According to rev-vdW-DF2//r2SCAN+rVV10, the reaction MoCl5 → MoCl4(CH3)* + Cl* (in which the surface's Si-C bond parts, with what it took from the surface in brackets) on amorphous SiO2 with Si-bound CH3 groups at an areal density of 4.1 nm⁻² (slab cell with a surface area of 1.45 nm²) (remark: r2SCAN+rVV10 missed its lab check on barriers; may include the release of crowding strain; one patch of a glass that a learned potential made; the slab may have a lower form) has an activation energy from the adsorbed state of 2.13 eV and an ETS − E(separated reactants) of 1.66 eV.